We ran r²SCAN on Zr₆FeAu₂ in P6̄2m, no. 189 and found that its bulk modulus is 112 GPa.
When Hf₃Pd₁₂Ga in P4/mmm, no. 123 is calculated with r²SCAN, the principal EFG component V_zz at the Ga site is 0.35 ×10²¹ V/m², the (V_xx − V_yy)/V_zz at the Ga site is 0.00, the magnitude of the Ga quadrupole coupling constant is 1.45 MHz and the highest zero-field quadrupole resonance frequency of the Ga nuclei is 0.727 MHz.